Simulation summary

InGaZnO4 in the amorphous state, Zn atom (bonded to 4 O; 2.70 Å from the defect) at interstitial H (charge -1; as H on metal; nearest metals Zn at 1.7 Å, In at 1.9 Å, Zn at 2.7 Å, In at 2.9 Å and Ga at 3.3 Å)
functional: LAK on r2SCAN geometries
remark: such values missed their lab check; a learned potential made the glass; usually not the lowest form at this charge; includes a lasting rearrangement of the glass
quadrupole coupling C_Q of ⁶⁷Zn: -15.4 MHz

In-Zn-O in the amorphous phase (In:Zn at. ratio 1:3), Zn atom (bonded to 4 O at 1.93 to 2.03 Å), defect-free quenched configuration #3
functional: r2SCAN with semicore states
remark: such values missed their lab check; a learned potential made the glass
quadrupole coupling C_Q of ⁶⁷Zn: 17.3 MHz

amorphous InGaZnO_x (In/Ga/Zn molar ratio 1/1/4), Zn atom (bonded to 4 O; 2.65 Å from the defect) at interstitial H (charge -1; as H on metal; nearest metals Zn at 1.6 Å, Zn at 2.0 Å, Zn at 2.5 Å, Zn at 2.7 Å and Zn at 3.1 Å)
functional: LAK on r2SCAN geometries
remark: such values missed their lab check; a learned potential made the glass; usually not the lowest form at this charge
quadrupole coupling C_Q of ⁶⁷Zn: 19.8 MHz

amorphous InGaZnO_x (In/Ga/Zn molar ratio 1/1/2), Zn atom (bonded to 4 O; 3.52 Å from the defect) at an O vacancy holding one H (charge +1; as H on metal; the missing O was bonded to 2 Ga and 1 Zn; nearest metals Ga at 1.8 Å, Ga at 2.1 Å, Ga at 3.2 Å, Zn at 3.4 Å and Zn at 3.4 Å)
functional: HSE06 on r2SCAN geometries
remark: such values missed their lab check; a learned potential made the glass; includes a lasting rearrangement of the glass
quadrupole coupling C_Q of ⁶⁷Zn: -19.1 MHz